Computed values

a Si DB (N_3 back-bonds) with added O, Si$_{3}$N$_{4}$ on polar GaN, near-interface (a-Si$_{3}$N$_{4}$/GaN(000$\bar{1}$) N-face, interface 2, 1.0 Å into the a-Si$_{3}$N$_{4}$) was studied in HSE06 (remark: one site in one model; shallow levels aren't counted; a lower structure may be missing; the passivant also bonds to other atoms; its rebonding leaves an atom further out short of a bond), where its stable charge with the Fermi level at the VBM of GaN equals 1 e and its stable charge with the Fermi level at the CBM of GaN equals -1 e.